DFT results

Compound & Space group & Functional & Remark & Enthalpy of formation [eV per atom] \\
\hline
WTiCAs & P$\bar{6}$m2 & HSE & - & -0.54 \\
BiLaNa$_{2}$S$_{4}$ & P2/m & r2SCAN+D4 & doubtful: it includes the strain energy of another functional's geometry & -1.57 \\